DFT results

Compound; Space group; System; Theory; Valence band maximum below the vacuum level [eV]
Rb₂ZrCl₂I₄(001) slab; C2/m; film 6.4 angstroms in thickness; GGA-PBEsol; 5.86